First-principles data

| Formula | Case | Functional | Remark | Result |
|---|---|---|---|---|
| one N atom on a free-standing h-BN sheet, one layer thick, with a 21.8° tilt boundary of pentagonal and heptagonal rings containing B–B bonds | the relaxed defect's two sides differ, and one is called the upper | r2SCAN+rVV10 | bonds of the sheet break open; only between two bound sites, not for getting free; leaving the opening costs more; changing places with one of the sheet's atoms may be far easier | zero-point correction to the barrier to pass through the sheet from where it lands (from above) 0.01 eV |
| In–O bond cleavage in In(OH)₂(H₂O)-OIn(OH)₂(H₂O) (In₂O₃ cluster model) by two HF molecules in aqueous solution | 3 further explicit waters, etchant at 1 mol/L, its parts already together, a path on which the metal first binds the new group | r2SCAN-D4/SMD//B3LYP-D4 | this method missed its lab check; the change with temperature is unreliable; the metal has fewer neighbors than in many solids, so may react far more easily than its film; the metal may hold too few waters; ωB97M-V's barriers on metals are below measured ones; forms with a further bridge, which can be much lower, were left out | base-10 logarithm of the per-bond Eyring rate in s⁻¹ at 80 °C and a pre-associated etchant concentration of 1 mol L⁻¹ 6.9 |
| reaction HMe-amd* → Me-amd* + H* on Al/Cu-terminated θ-CuAl2(101) | HMe-amd: N,N'-dimethylacetamidine, Me-amd: N,N'-dimethylacetamidinate | rev-vdW-DF2 | not checked against measurements | reaction energy at infinite separation of the adsorbed species -0.45 eV |
| one O atom on free-standing graphene with a single C vacancy whose 3 rim atoms are replaced by N | - | rev-vdW-DF2 on r2SCAN+rVV10 geometries | r2SCAN+rVV10 missed the one such barrier measured; bonds of the sheet break open; partly strain, at r2SCAN+rVV10's lattice constant | activation energy for crossing the sheet from the site where it lands 2.43 eV; TS energy for crossing the sheet (free-atom reference) -0.86 eV; transition-state energy for crossing the sheet vs. ½ O₂ 2.20 eV; penetration TS energy referenced to an adatom on the defect-free sheet 1.32 eV |
| amorphous HfO₂ loaded with 5.0 nm⁻² HCl, starting from the bare surface | recoil ejection of HfCl3 from the surface, kick along the outward normal to the group HfCl3 as a whole with ligands that it shared with its neighbours, which has 3 Hf-O and 2 Cl-Hf bonds to the surface and whose Hf lies 2.27 Å below the highest atom, 1.19 nm² cell at 0 K, one trajectory after a recoil of 11.77 eV, the departing fragment being the kicked atoms with any ligands that hung on them, less any that have broken away | r2SCAN molecular dynamics | may be off, as the trajectory didn't conserve energy well; a learned potential made the glass | force opposing the fragment's departure at 19.3 fs 6.06 eV/Å; force opposing the fragment's departure at 40.3 fs 5.87 eV/Å; force opposing the fragment's departure at 66.97 fs 3.70 eV/Å; force opposing the fragment's departure at 98.47 fs 0.55 eV/Å; force opposing the fragment's departure at 137.47 fs 2.09 eV/Å; force opposing the fragment's departure at 183.97 fs 0.02 eV/Å |
| neutral Si–N bond hydrolysis in SiF₃–N(CH₃)₂ (SiCN cluster model) in water | 3 further explicit waters, in pure water, associative path | ωB97M-V/C-PCM//B3LYP-D4 | this method missed its lab check | ΔG of the reactant complex vs. separated reactants (25 °C) 29.6 kJ mol⁻¹; Gibbs free energy change at 25 °C from the separated reactants to transition state 1 (Si-O bond-forming step) 42.2 kJ mol⁻¹; G(first intermediate, adduct) − G(separated reactants) at 25 °C 29.6 kJ mol⁻¹; ΔG(separated reactants → adduct Int2) at 25 °C 39.6 kJ mol⁻¹; G(INT3, adduct) − G(separated reactants) at 25 °C -54.2 kJ mol⁻¹; TS4 free energy relative to the separate reactants at 25 °C (Si-N breaks, 2 H transfers) -12.5 kJ mol⁻¹ |
| near-interface C_O plus H in an a-Al₂O₃/a-InGaZnO₄ stack | 0.1 Å into the amorphous InGaZnO4 from interface 2 | HISS | one site in one model; a metastable level in HSE06; the glass itself may hold the carrier; its depth differs with its charge; the same calculation in HSE06 missed its lab check | defect level (0/-1) above EV of a-InGaZnO₄ 3.02 eV |
| single B_ad on clean W₂N(001) (β-Mo₂N type, tetragonal) | - | RPBE | the same calculation in r2SCAN+rVV10 missed its lab check on barriers; the adatom is metastable, as it's lower once it enters or rearranges the surface; it may sink or react before it hops; the surface is metastable, as it has a lower form | lowest hopping diffusion barrier 2.253 eV |
| amorphous In-Ga-Zn oxide (In:Ga:Zn = 2:1:3) | Zn atom (bonded to 4 O; 3.48 Å from the defect) at interstitial H (charge -1; as H on metal; nearest metals Zn at 1.5 Å, Zn at 1.8 Å, Zn at 1.9 Å, Zn at 2.9 Å and Zn at 3.4 Å) | HSE06 on r2SCAN geometries | such values missed their lab check; a learned potential made the glass; usually not the lowest form at this charge; includes a lasting rearrangement of the glass | ⁶⁷Zn NQCC (C_Q) 26.1 MHz |
| bare Co(0001) surface | ordered monolayer of the phosphonic acid C18H39O3P (R-PO(OH)2 → RPO3* + H2, R = octadecyl), 3.81 molecules per nm², 1 per cell | optB88-vdW on rev-vdW-DF2 geometries | this kind of calculation missed its lab check; such changes were mostly too negative; noisy by about 0.05 eV | work function change upon coating -0.77 eV |
| Pd(111) slab, initially bare, with F surface coverage of 11.4 atoms per square nanometre | reaction 1/2 F2(g) → F(surface), 0.79 nm² cell | r2SCAN+rVV10 | this method missed its lab check; a rebuilt layer, which a real surface needn't reach; its electronic state is in doubt; r2SCAN+rVV10's magnetism here may be an artefact | avg. reaction energy, zero to current coverage -2.28 eV; mean reaction energy between 7.6 nm⁻² and this coverage -2.09 eV |
| A-La₂O₃ | vanadium-for-lanthanum substitution, net spin 0 μB at charge +2 and 1 μB at charge +1 | DD-r2SCAN | such barriers missed their lab check, and real ones can be far lower | Marcus-theory energy barrier to electron capture, initial charge +2 0.57 eV |
| the gas-phase ligand exchange Si(CH3)3(N(CH3)2) + AlCl3 → SiCl(CH3)2(N(CH3)2) + Al(CH3)Cl2 | - | transition-state theory with Eckart tunneling on PW6B95-D3(BJ)//ωB97X-D3(BJ) | not checked against measurements; the pair may be trapped as a complex | log10 k_HPL at 400 °C (k in cm³/molecule/s) -19.5 |
| hydroxylated (1̄11) surface of monoclinic ZrO₂ with 4.5 bridging OH groups per nm² | surface O atom (bonded to 2 Zr, and to Zr of the adsorbate; 0.3 Å below the adsorbate-free surface's top heavy atom) beside the adsorbed product of the step O-H* + ZrBr4 → O-ZrBr3* + HBr, coverage 0.75 per nm² | r2SCAN ΔSCF on r2SCAN+rVV10 geometries | its lab check passed, but had no case like this; the product may have lower forms | O 1s core-level binding energy (CLBE, from the surface's pre-adsorption vacuum level, aligned to one measured peak) 534.40 eV; ΔEB(O 1s) relative to the substrate line -0.26 eV; O 1s initial-state shift vs. the substrate line -0.16 eV; final-state component of the O 1s CLS (referenced to the substrate line) -0.10 eV |
| SiH₃CH₃ adsorbed on Si-terminated CoSi₂(111) carrying 4.0 preadsorbed C5H5 per nm² | 1.49 nm² cell | RPBE//rev-vdW-DF2 | the same calculation in rev-vdW-DF2 missed its lab check on clean surfaces; the layer has a lower arrangement that the search missed; the clean surface's cell may differ in width | shift in adsorption energy vs. the clean surface (positive if weaker) 0.09 eV |
| intermediate in the gas-phase oxidative addition of SiH₂Cl₂ to IrCl₃ to give Ir(SiH₂Cl)Cl₄ | triplet, with both the old and the new bonds, off the path | ωB97X-D3(BJ) | - | S_rel (298 K, 1 bar, separated reactants as zero) -164.6 J/(mol K); Ir–H distance for the extra bond between the two reactants 1.84 Å; Mayer bond order of the additional Ir–H bond between the two reactants 0.24; q_Hirshfeld (first reactant fragment) -0.28 e; summed atomic spin populations Σρ_spin of the reactant 1 fragment 1.80 |